Computed values

According to r2SCAN, the (110) facet of strontium indium tantalum oxide (Sr₂InTaO₆) in I4/m, No. 87 has a surface formation energy of 1.25 J/m^2.
At the r2SCAN level, the (011̄5) facet of hafnium niobium nitride (Hf₄NbN₅) in R3m, No. 160 shows a surface formation energy of 2.02 J/m^2.
According to r2SCAN+rVV10, the (010) surface of K2ZrO3 in Pnma has a surface formation energy of 0.58 J/m^2.
According to r2SCAN, the (111) facet of La₂In₃Sn₃ intermetallic in P4mm, No. 99 has a surface formation energy of 0.72 J/m^2.
At the r2SCAN+rVV10 level, the (210) facet of cesium strontium hydride (CsSrH₃) in Pm3̄m, No. 221 shows a surface formation energy of 0.52 J/m^2.
At the r2SCAN level, the ordered BeSn₀.₅Si₀.₅P₂ (112) surface in I4̄, No. 82 (remark: may be polar) shows a surface formation energy of 1.20 J/m^2.
According to r2SCAN, the (001) facet of cadmium manganese selenide (Cd₃₁MnSe₃₂) in P1̄, No. 2 has a surface formation energy of 0.30 J/m^2.
At the r2SCAN level, the (100) facet of titanium vanadium oxide (Ti₃VO) in Pm3̄m, No. 221 shows a surface formation energy of 1.94 J/m^2.
According to r2SCAN+rVV10, the ordered MgTe₀.₈Se₀.₂ (112̄0) surface in P3m1, No. 156 has a surface formation energy of 0.44 J/m^2.
At the r2SCAN+rVV10 level, the hcp copper (101̄0) surface in P6₃/mmc, No. 194 shows a surface formation energy of 1.95 J/m^2. Experiment gives Cu (Fm-3m) a mean surface energy of 1.67 J/m² (solid-vapour, used for boundary data at 1065 C).
According to r2SCAN, the (213̄1) facet of CNGS (CNGS) has a surface formation energy of 1.22 J/m^2.
According to r2SCAN, the (102̄) facet of La₆Ir₃Pd intermetallic in P2₁/m, No. 11 has a surface formation energy of 0.54 J/m^2.